First-principles data

HfMoCo4ZnAl (P4/mmm) / r2SCAN / elastic shear modulus 100 GPa / modulus of elasticity in tension 254 GPa
Tm2Cr2O7 (Cm) / r2SCAN+U / elastic shear modulus 41 GPa / modulus of elasticity in tension 112 GPa
Sc3Zr3Si2P4S24Cl (P1) / r2SCAN+rVV10 / elastic shear modulus 12 GPa / modulus of elasticity in tension 30 GPa
Fe7Al8 (C222_1) / r2SCAN / elastic shear modulus 69 GPa / modulus of elasticity in tension 175 GPa